DFT results

When the reaction CCTBA → Co2(CO)5(C6H10)* + CO (CCTBA = dicobalt hexacarbonyl tert-butylacetylene) on amorphous SiO2 with 4.1 OH/nm² (surface cell area 1.45 nm², p = 10 Pa) is calculated with transition-state theory on ωB97M-V//r2SCAN+rVV10 (remark: not checked against measurements; its electronic state is in doubt; one patch of a glass that a learned potential made; the slab has a lower form), the Arrhenius activation energy of the gaseous product's desorption step, 250 °C is 0.18 eV and the log10 of the desorption rate constant of the gaseous product in s⁻¹ at 250 °C is 12.3.